[r²SCAN+rVV10] HfO₂(1̄11) (monoclinic, hydroxylated, terminal OH 2.3/nm², bridging OH 2.3/nm²), reaction Mo(CO)6 → MoC6O6* (in which the surface's O-H bond parts), 1.31 nm² cell: q_B(reacting O, TS) from Bader charge analysis = -1.24 e, q_B(reacting H, TS) from Bader charge analysis = 0.65 e, q_B(reacting C, TS) from Bader charge analysis = 1.00 e
[r²SCAN+rVV10] methyl-terminated amorphous SiO₂ with residual OH (2.8 Si-CH₃ and 1.4 OH per nm²), a model of SiOCH, reaction O-H* + Al(iBu)3 → O-Al(iBu)2* + isobutane (Al(iBu)3 = triisobutylaluminium) at a full inhibitor layer of (dimethylamino)trimethylsilane (bound by SiMe3(NMe2) + H* → SiC3H9* + C2H7N; 0.7 per nm²), 1.45 nm² cell (remark: one patch of a glass that a learned potential made; the slab may have a lower form): q_B(reacting O, TS) from Bader charge analysis = -1.59 e, q_B(reacting H, TS) from Bader charge analysis = 0.52 e, q_B(reacting Al, TS) from Bader charge analysis = 2.39 e, q_B(reacting C, TS) from Bader charge analysis = -0.66 e